Simulation summary

V2HfO6 [C222], spins alternating (110) planes | GGA-PBE | average volume per atom 21 Å³/atom
PbGa2O4 [Cc], +0.75% biaxial strain in the (001) plane | GGA-PBE (remark: doubtful) | average electron effective mass 0.84 m_e
GeScSbTe4, sheet | GGA-PBE (remark: doubtful) | E_vac − E_CBM 5.0 eV
zinc-blende BeS | GGA-PBEsol (remark: without LO-TO splitting) | highest phonon wavenumber at q = 0 (without LO–TO splitting) 579 cm⁻¹
MnFe4C2As [I4/mcm] | GGA-PBE | heat of formation 0.2 eV/atom
SnSiGe2 [P-4m2] | GGA-PBEsol | G_Hill 40.20 GPa | Young's modulus (Voigt–Reuss–Hill average) 99.63 GPa | elastic constant C11 121.3 GPa | elastic constant C12 26.49 GPa | elastic constant C13 43.33 GPa | elastic constant C33 104.2 GPa
PbBi2ZnO6 [R3] | LDA | calculated Eg^dir 1.901 eV
WO3 [Pm-3m], -0.75% biaxial strain in the (001) plane | BLYP | ΔE vs. the undeformed cell 3.143 meV per atom | avg. in-plane stress (+ = tension) -4.740 GPa
NiCoGeS4 [Cm] | MACE-MPA-0 (machine-learned potential) | heat of formation -0.3 eV/atom
LiBrF [I4/mmm] | LDA (remark: without LO-TO splitting) | highest phonon wavenumber at q = 0 (without LO–TO splitting) 492 cm⁻¹
Cr2ZnO4 [I41/amd] | r²SCAN | maximum spin magnetic moment on a single atom 2.860 μB
WMoSe4, sheet | GGA-PBE | a 3.319 Å | lattice constant b 5.749 Å | nearest-neighbor distance averaged over all atoms 2.543 Å | thickness t measured between outermost atomic centres 3.349 Å